First-principles data

| formula | symmetry | case | theory | net spin magnetisation per cell [μB] | largest on-site spin moment [μB] |
|---|---|---|---|---|---|
| Cd4S2TeSe | Pmm2 | Sb_Se defect, 1 in 4 | r2SCAN | 1 | 0.245 |
| Zr3SiO8 | Cmmm | neutral Zr vacancy (site 1 of 2), 24-atom cell | WC | 3.927 | 0.840 |